| compound | space group | functional | total magnetic moment per atom [Bohr magnetons per atom] |
|---|---|---|---|
| Cs2RbCdI5 | I4/mcm, no. 140 | r2SCAN+rVV10 | 0.0 |